Computed values

## Hf3TiC2N2 in P-6m2
DFT (PBEsol) results
volume: 11.4 Å3/atom

## ZrPdAl in P63/mmc
PET-OMat-S (machine-learned potential) results
volume: 17.9 Å3/atom